Relaxed structures from a DFT study of interstitial Pt at the 90° Shockley partial in Si (Fd-3m)

They can include metastable forms and reference structures, such as a clean host or a free molecule. Learned potentials proposed many of the starting structures, and made any amorphous part.

The defect in the dipole's cell (PtSi576, charge -2), relaxed in r2SCAN:
577
Lattice="18.8602 -18.9094 0.0129 21.0645 18.9094 -0.0214 0 0 15.3992" pbc="T T T"
Si 19.652 -16.148 0.014
Si 21.838 -15.348 0.017
Si 21.736 -12.992 0.012
Si 17.302 -12.186 0.013
Si 23.92 -12.165 0.011
Si 10.541 -9.852 0.012
Si 17.259 -9.826 0.01
Si 23.884 -9.825 0.007
Si 19.481 -9.045 0.009
Si 19.501 -6.688 0.009
Si 28.306 -5.959 0.018
Si 8.257 -5.881 0.01
Si 15.056 -5.896 0.004
Si 21.724 -5.899 0.007
Si 28.32 -3.624 0.022
Si 34.769 -3.591 0.014
Si 15.158 -3.534 0.005
Si 21.82 -3.541 0.006
Si 3.675 -2.757 0.019
Si 17.423 -2.754 0.004
Si 24.051 -2.753 -0.002
Si 17.739 -0.41 0.013
Si 1.082 0.397 0.026
Si 19.969 0.403 -0.005
Si 20.272 2.749 0.008
Si 7.349 2.792 0.001
Si 13.758 2.889 0.017
Si 22.517 3.548 0.008
Si 15.968 3.6 0.008
Si 29.367 5.811 0.032
Si 16.024 5.937 0.01
Si 22.628 5.905 0.006
Si 18.233 6.712 0.005
Si 24.869 6.68 0.01
Si 24.897 9.046 0.005
Si 11.64 9.063 -0.01
Si 18.247 9.061 0.008
Si 13.846 9.83 0.025
Si 27.131 9.829 0.016
Si 20.456 9.851 0
Si 20.416 12.207 -0.003
Si 27.104 12.205 0.002
Si 15.999 12.972 0.002
Si 22.626 12.996 -0.004
Si 22.53 15.354 -0.008
Si 18.085 16.137 -0.012
Si 30.525 -2.904 0.12
Si 3.348 -0.398 0.079
Si 7.634 0.429 0.072
Si 29.351 3.405 0.062
Si 13.812 12.164 0.057
Si 13.356 0.606 0.262
Si 31.009 -0.659 0.566
Si 11.144 0.614 1.255
Si 33.202 -0.544 1.549
Si 11.717 -3.429 1.805
Si 10.59 2.866 1.759
Si 16.342 -16.137 1.93
Si 18.54 -15.342 1.943
Si 18.421 -12.986 1.938
Si 25.025 -12.958 1.922
Si 13.91 -12.236 1.935
Si 20.627 -12.198 1.936
Si 13.897 -9.847 1.927
Si 20.583 -9.844 1.933
Si 27.18 -9.819 1.906
Si 16.131 -9.051 1.938
Si 29.4 -9.095 1.926
Si 9.424 -9.039 1.943
Si 22.789 -9.049 1.934
Si 29.384 -6.775 1.933
Si 16.156 -6.681 1.94
Si 22.8 -6.703 1.932
Si 9.431 -6.637 1.931
Si 18.397 -5.902 1.936
Si 25.011 -5.932 1.925
Si 11.678 -5.826 1.869
Si 25.076 -3.588 1.927
Si 4.832 -3.534 1.948
Si 18.5 -3.542 1.939
Si 14.048 -2.704 1.908
Si 20.743 -2.746 1.93
Si 27.501 -0.507 1.892
Si 21.036 -0.398 1.913
Si 23.299 0.394 1.864
Si 37.706 0.412 1.894
Si 23.625 2.739 1.921
Si 4.085 2.762 1.933
Si 16.983 2.753 1.937
Si 19.206 3.548 1.934
Si 25.914 3.488 1.921
Si 6.236 3.609 1.905
Si 33.112 3.553 1.886
Si 12.725 3.726 1.921
Si 19.307 5.903 1.93
Si 25.992 5.863 1.924
Si 32.713 5.879 1.916
Si 12.742 6.034 1.93
Si 14.957 6.738 1.934
Si 21.53 6.7 1.93
Si 8.344 6.768 1.862
Si 28.267 9.024 1.939
Si 14.952 9.067 1.945
Si 21.558 9.06 1.928
Si 23.783 9.847 1.927
Si 17.15 9.855 1.931
Si 17.104 12.201 1.929
Si 23.754 12.212 1.924
Si 19.3 12.992 1.922
Si 25.978 13.009 1.927
Si 19.198 15.343 1.912
Si 21.387 16.144 1.915
Si 21.077 18.503 1.923
Si 31.576 -5.998 2.017
Si 27.285 -2.842 1.955
Si 33.686 -2.819 1.953
Si 7.056 -2.705 1.956
Si 14.538 -0.38 2.007
Si 4.48 0.414 2
Si 16.751 0.4 1.961
Si 28.25 6.625 1.962
Si 31.529 -3.67 2.076
Si 6.794 -0.338 2.107
Si 30.239 2.5 2.076
Si 29.69 0.235 2.289
Pt 32.361 1.477 2.6
Si 11.243 -0.345 3.462
Si 9.479 3.683 3.694
Si 26.079 -9.072 3.84
Si 12.769 -9.03 3.846
Si 12.784 -6.634 3.823
Si 24.036 -2.761 3.85
Si 10.657 -2.65 3.752
Si 24.258 -0.408 3.832
Si 36.568 -0.407 3.764
Si 1.099 0.405 3.845
Si 26.469 0.361 3.789
Si 34.275 0.386 3.794
Si 13.702 2.778 3.827
Si 22.527 3.543 3.847
Si 22.636 5.904 3.849
Si 9.454 6.008 3.764
Si 24.879 6.684 3.845
Si 24.913 9.059 3.847
Si 20.407 12.198 3.847
Si 27.145 12.25 3.847
Si 22.616 12.986 3.846
Si 22.512 15.343 3.84
Si 18.089 16.152 3.832
Si 19.659 -16.144 3.87
Si 21.843 -15.341 3.869
Si 15.071 -13.001 3.859
Si 21.734 -12.991 3.862
Si 17.291 -12.203 3.862
Si 23.926 -12.194 3.857
Si 10.541 -9.867 3.864
Si 23.879 -9.852 3.855
Si 17.256 -9.841 3.86
Si 19.478 -9.056 3.858
Si 19.5 -6.698 3.857
Si 26.069 -6.746 3.851
Si 28.286 -6.048 3.856
Si 15.04 -5.871 3.863
Si 21.72 -5.903 3.856
Si 8.318 -5.803 3.863
Si 28.291 -3.743 3.868
Si 34.785 -3.583 3.878
Si 15.117 -3.498 3.869
Si 21.814 -3.549 3.854
Si 8.31 -3.389 3.854
Si 3.65 -2.766 3.864
Si 17.403 -2.743 3.865
Si 3.333 -0.405 3.869
Si 17.724 -0.398 3.922
Si 13.44 0.421 3.898
Si 19.985 0.399 3.873
Si 20.282 2.747 3.856
Si 26.955 2.69 3.895
Si 34.073 2.79 3.932
Si 7.305 2.893 3.856
Si 36.291 3.547 3.861
Si 15.918 3.551 3.858
Si 29.351 5.804 3.914
Si 16.003 5.904 3.858
Si 31.593 6.642 3.869
Si 18.217 6.691 3.853
Si 11.648 6.771 3.851
Si 18.237 9.043 3.851
Si 11.636 9.092 3.858
Si 13.854 9.821 3.876
Si 20.446 9.842 3.852
Si 27.15 9.858 3.855
Si 13.828 12.145 3.904
Si 16.002 12.977 3.859
Si 30.426 -2.882 4.026
Si 29.278 3.402 4.002
Si 7.71 0.602 4.123
Si 29.867 -0.638 4.525
Si 9.916 0.606 5.123
Si 27.66 -0.624 5.53
Si 10.458 2.85 5.625
Si 11.708 -3.437 5.737
Si 37.689 0.398 5.701
Si 8.359 6.747 5.714
Si 21.096 18.508 5.741
Si 16.346 -16.151 5.805
Si 18.542 -15.351 5.805
Si 18.415 -12.993 5.791
Si 25.024 -12.944 5.796
Si 13.937 -12.2 5.784
Si 20.622 -12.204 5.789
Si 13.906 -9.828 5.771
Si 20.578 -9.849 5.786
Si 27.188 -9.83 5.76
Si 22.785 -9.057 5.78
Si 29.394 -9.069 5.795
Si 9.422 -9.042 5.79
Si 16.138 -9.046 5.782
Si 16.164 -6.682 5.779
Si 22.794 -6.712 5.782
Si 29.382 -6.747 5.803
Si 9.429 -6.645 5.785
Si 31.588 -6.006 5.843
Si 18.403 -5.906 5.781
Si 25.004 -5.944 5.776
Si 11.673 -5.833 5.761
Si 4.816 -3.551 5.779
Si 18.507 -3.55 5.78
Si 25.052 -3.609 5.78
Si 27.261 -2.903 5.772
Si 33.682 -2.796 5.799
Si 7.026 -2.708 5.77
Si 14.01 -2.697 5.818
Si 20.749 -2.75 5.781
Si 21.043 -0.404 5.795
Si 33.401 -0.435 5.766
Si 4.32 0.408 5.82
Si 16.592 0.407 5.845
Si 23.27 0.406 5.777
Si 16.971 2.746 5.785
Si 4.088 2.773 5.782
Si 23.589 2.752 5.789
Si 19.202 3.542 5.778
Si 25.852 3.528 5.792
Si 6.245 3.63 5.8
Si 12.673 3.579 5.753
Si 32.85 3.555 5.821
Si 12.711 5.925 5.761
Si 19.306 5.901 5.777
Si 25.974 5.892 5.782
Si 32.774 5.913 5.796
Si 14.924 6.694 5.783
Si 21.531 6.692 5.775
Si 28.227 6.66 5.808
Si 14.936 9.036 5.797
Si 28.258 9.046 5.786
Si 21.558 9.052 5.774
Si 17.142 9.824 5.775
Si 23.783 9.836 5.773
Si 17.108 12.169 5.769
Si 23.749 12.2 5.768
Si 19.296 12.992 5.77
Si 25.97 12.994 5.77
Si 19.2 15.35 5.763
Si 21.393 16.146 5.765
Si 31.555 -3.685 5.893
Si 6.53 -0.373 5.882
Si 14.273 -0.339 5.945
Si 30.632 2.681 5.887
Si 31.206 0.368 6.155
Si 9.819 -0.372 7.309
Si 26.742 0.334 7.538
Si 10.409 -2.681 7.595
Si 24.425 -0.408 7.639
Si 34.505 0.378 7.634
Si 9.478 3.674 7.585
Si 9.447 5.997 7.64
Si 19.665 -16.147 7.726
Si 21.848 -15.345 7.723
Si 15.069 -12.993 7.714
Si 21.741 -12.988 7.713
Si 17.29 -12.2 7.716
Si 23.925 -12.158 7.712
Si 10.539 -9.851 7.722
Si 17.251 -9.836 7.712
Si 23.891 -9.817 7.708
Si 19.475 -9.05 7.711
Si 12.774 -9.049 7.697
Si 26.099 -9.036 7.685
Si 12.804 -6.668 7.675
Si 19.499 -6.691 7.711
Si 26.109 -6.696 7.7
Si 8.256 -5.88 7.709
Si 15.054 -5.896 7.705
Si 21.723 -5.899 7.708
Si 28.323 -5.933 7.722
Si 28.357 -3.587 7.73
Si 34.791 -3.634 7.695
Si 8.185 -3.507 7.697
Si 15.156 -3.534 7.705
Si 21.821 -3.541 7.709
Si 3.675 -2.759 7.719
Si 17.421 -2.755 7.705
Si 24.052 -2.749 7.7
Si 17.736 -0.41 7.714
Si 36.714 -0.408 7.662
Si 1.082 0.397 7.727
Si 19.964 0.404 7.698
Si 27.018 2.693 7.669
Si 34.013 2.717 7.725
Si 7.353 2.791 7.698
Si 20.267 2.75 7.711
Si 13.758 2.888 7.716
Si 29.328 3.434 7.746
Si 15.968 3.6 7.706
Si 22.509 3.55 7.713
Si 36.229 3.553 7.701
Si 29.358 5.832 7.724
Si 16.025 5.936 7.708
Si 22.625 5.906 7.706
Si 11.652 6.736 7.682
Si 18.234 6.712 7.703
Si 24.867 6.682 7.709
Si 31.595 6.665 7.711
Si 24.896 9.048 7.705
Si 11.642 9.058 7.69
Si 18.247 9.06 7.704
Si 13.848 9.822 7.724
Si 27.13 9.83 7.714
Si 20.456 9.851 7.699
Si 20.415 12.207 7.695
Si 27.103 12.205 7.7
Si 16.011 12.941 7.693
Si 22.626 12.995 7.695
Si 22.529 15.354 7.692
Si 18.089 16.136 7.689
Si 30.573 -2.855 7.85
Si 3.349 -0.399 7.778
Si 7.634 0.428 7.77
Si 13.817 12.154 7.756
Si 13.356 0.606 7.96
Si 31.109 -0.607 8.346
Si 11.144 0.613 8.954
Si 33.311 -0.602 9.371
Si 11.716 -3.427 9.505
Si 10.59 2.865 9.458
Si 16.33 -16.143 9.635
Si 18.533 -15.343 9.641
Si 18.423 -12.986 9.636
Si 25.028 -12.958 9.621
Si 13.89 -12.251 9.635
Si 20.63 -12.195 9.635
Si 13.884 -9.86 9.628
Si 20.588 -9.839 9.632
Si 27.182 -9.819 9.605
Si 16.121 -9.061 9.638
Si 29.401 -9.098 9.625
Si 9.421 -9.031 9.646
Si 22.795 -9.039 9.633
Si 29.387 -6.778 9.631
Si 16.151 -6.687 9.64
Si 22.813 -6.689 9.631
Si 9.429 -6.632 9.632
Si 18.393 -5.905 9.636
Si 25.028 -5.906 9.624
Si 11.677 -5.823 9.569
Si 25.109 -3.554 9.625
Si 4.831 -3.536 9.648
Si 18.497 -3.545 9.639
Si 33.726 -2.892 9.635
Si 14.046 -2.703 9.608
Si 20.74 -2.746 9.629
Si 21.034 -0.398 9.614
Si 27.577 -0.425 9.58
Si 23.298 0.397 9.564
Si 37.708 0.405 9.609
Si 23.625 2.743 9.622
Si 4.099 2.762 9.631
Si 16.98 2.754 9.639
Si 32.725 3.394 9.633
Si 25.915 3.493 9.621
Si 6.245 3.61 9.603
Si 19.203 3.551 9.638
Si 12.726 3.724 9.621
Si 32.714 5.809 9.622
Si 19.306 5.906 9.632
Si 25.991 5.868 9.624
Si 12.743 6.032 9.63
Si 14.959 6.733 9.634
Si 21.53 6.701 9.631
Si 8.346 6.768 9.561
Si 28.264 9.029 9.64
Si 14.955 9.061 9.644
Si 21.557 9.06 9.628
Si 17.153 9.849 9.632
Si 23.783 9.847 9.628
Si 17.109 12.192 9.632
Si 23.753 12.211 9.624
Si 19.302 12.99 9.623
Si 25.977 13.007 9.627
Si 19.199 15.341 9.614
Si 21.388 16.143 9.616
Si 21.08 18.503 9.624
Si 31.58 -6.014 9.716
Si 27.326 -2.784 9.654
Si 7.056 -2.706 9.655
Si 14.536 -0.379 9.707
Si 4.484 0.413 9.698
Si 16.749 0.402 9.662
Si 30.374 2.647 9.733
Si 28.247 6.633 9.663
Si 31.553 -3.689 9.781
Si 6.796 -0.339 9.806
Si 29.775 0.341 10.001
Si 11.242 -0.345 11.162
Si 34.239 0.341 11.371
Si 9.481 3.681 11.394
Si 26.082 -9.068 11.537
Si 12.767 -9.027 11.544
Si 26.074 -6.741 11.548
Si 12.784 -6.631 11.522
Si 21.818 -3.547 11.549
Si 24.041 -2.754 11.544
Si 10.657 -2.648 11.452
Si 24.272 -0.402 11.524
Si 36.555 -0.412 11.477
Si 1.107 0.404 11.543
Si 26.489 0.373 11.48
Si 33.987 2.71 11.52
Si 13.7 2.779 11.528
Si 22.53 3.543 11.549
Si 36.216 3.536 11.526
Si 9.455 6.006 11.463
Si 24.881 6.683 11.549
Si 24.913 9.058 11.548
Si 20.407 12.197 11.549
Si 27.145 12.25 11.548
Si 22.616 12.986 11.547
Si 22.513 15.342 11.54
Si 18.091 16.148 11.537
Si 19.675 -16.144 11.554
Si 21.855 -15.338 11.561
Si 15.063 -13.008 11.553
Si 21.738 -12.989 11.559
Si 17.286 -12.211 11.558
Si 23.928 -12.191 11.555
Si 10.542 -9.864 11.562
Si 17.252 -9.847 11.557
Si 23.882 -9.848 11.553
Si 19.475 -9.058 11.556
Si 19.5 -6.7 11.555
Si 28.29 -6.042 11.55
Si 15.04 -5.87 11.562
Si 21.722 -5.901 11.553
Si 8.316 -5.798 11.564
Si 28.302 -3.735 11.557
Si 34.795 -3.605 11.589
Si 15.116 -3.497 11.569
Si 8.309 -3.386 11.554
Si 3.651 -2.768 11.564
Si 17.401 -2.743 11.565
Si 3.338 -0.407 11.568
Si 17.723 -0.397 11.621
Si 13.439 0.422 11.599
Si 19.984 0.4 11.572
Si 20.283 2.748 11.557
Si 26.986 2.698 11.583
Si 7.308 2.892 11.556
Si 15.917 3.552 11.559
Si 29.356 5.824 11.616
Si 16.003 5.904 11.56
Si 22.637 5.905 11.55
Si 31.601 6.645 11.553
Si 18.216 6.693 11.556
Si 11.648 6.768 11.55
Si 18.236 9.045 11.557
Si 11.636 9.088 11.556
Si 13.855 9.81 11.574
Si 20.446 9.841 11.554
Si 27.15 9.857 11.559
Si 13.832 12.132 11.603
Si 16.007 12.961 11.565
Si 30.439 -2.874 11.711
Si 29.323 3.427 11.685
Si 7.71 0.601 11.823
Si 29.875 -0.622 12.196
Si 9.915 0.606 12.824
Si 27.671 -0.619 13.222
Si 10.457 2.85 13.327
Si 16.358 -16.149 13.447
Si 11.708 -3.436 13.437
Si 33.391 -0.419 13.397
Si 37.698 0.395 13.394
Si 8.358 6.746 13.412
Si 21.102 18.509 13.438
Si 18.551 -15.349 13.471
Si 18.418 -12.991 13.484
Si 25.024 -12.945 13.494
Si 13.938 -12.2 13.476
Si 20.624 -12.202 13.485
Si 13.906 -9.827 13.467
Si 20.579 -9.848 13.483
Si 27.187 -9.831 13.457
Si 22.786 -9.056 13.477
Si 29.394 -9.071 13.491
Si 9.422 -9.038 13.486
Si 16.139 -9.046 13.479
Si 16.164 -6.682 13.476
Si 22.795 -6.71 13.479
Si 29.38 -6.75 13.497
Si 9.428 -6.642 13.484
Si 31.588 -6.012 13.533
Si 18.404 -5.905 13.479
Si 25.005 -5.942 13.472
Si 11.673 -5.832 13.461
Si 4.816 -3.551 13.48
Si 25.052 -3.606 13.472
Si 18.509 -3.549 13.478
Si 27.262 -2.902 13.459
Si 33.674 -2.783 13.492
Si 7.026 -2.707 13.47
Si 14.011 -2.697 13.518
Si 20.751 -2.749 13.477
Si 21.049 -0.403 13.489
Si 4.321 0.408 13.52
Si 16.592 0.407 13.545
Si 23.279 0.406 13.471
Si 16.972 2.746 13.485
Si 4.089 2.773 13.48
Si 23.606 2.751 13.484
Si 19.203 3.542 13.478
Si 25.877 3.523 13.49
Si 32.865 3.523 13.471
Si 6.245 3.63 13.499
Si 12.672 3.58 13.455
Si 12.711 5.926 13.462
Si 19.306 5.901 13.479
Si 25.979 5.888 13.484
Si 32.781 5.893 13.47
Si 14.923 6.695 13.485
Si 21.532 6.692 13.476
Si 28.232 6.656 13.518
Si 14.936 9.036 13.5
Si 28.26 9.043 13.491
Si 21.558 9.051 13.475
Si 17.14 9.829 13.483
Si 23.784 9.836 13.474
Si 17.105 12.176 13.484
Si 23.749 12.2 13.469
Si 19.296 12.991 13.472
Si 25.97 12.994 13.471
Si 19.201 15.348 13.465
Si 21.393 16.146 13.466
Si 31.553 -3.694 13.579
Si 6.53 -0.373 13.583
Si 14.273 -0.338 13.645
Si 30.642 2.678 13.59
Si 31.196 0.364 13.828
Si 9.819 -0.372 15.01
Si 26.745 0.32 15.241
Si 10.409 -2.681 15.296
Si 24.426 -0.412 15.336
Si 36.714 -0.41 15.348
Si 34.513 0.393 15.266
Si 34.149 2.758 15.321
Si 9.475 3.675 15.286
Si 9.446 5.998 15.34
Si 15.085 -12.974 15.404
Si 12.777 -9.049 15.395
Si 26.091 -9.049 15.383
Si 12.805 -6.668 15.374
Si 26.094 -6.714 15.397
Si 8.185 -3.507 15.398
Si 27.031 2.681 15.376
Si 36.327 3.582 15.35
Si 11.652 6.739 15.382
Si 31.595 6.664 15.385
